Simulation summary

Within r2SCAN, a-In-Sn-Zn-O (In:Sn:Zn = 3:1:2) containing an H_i defect (O-site average, CN(O–In) = 4) (remark: a learned potential made the glass; not checked against measurements) is found to have an energy relative to the average O site (charge +1) of 0.13 eV.

Within r2SCAN, interstitial H in amorphous In-W oxide (In:W = 5:1) (mean over O sites bonded to 3 In) (remark: a learned potential made the glass; not checked against measurements) is found to have an energy relative to the average O site (charge +1) of -0.31 eV.

H_i in a-InGaSnZnO (In:Ga:Sn:Zn = 2:1:1:2) (O-site average, local bonding environment 1 In/2 Sn/1 Zn) was studied in r2SCAN (remark: a learned potential made the glass; not checked against measurements), where its energy relative to the average O site (charge +1) equals 0.41 eV.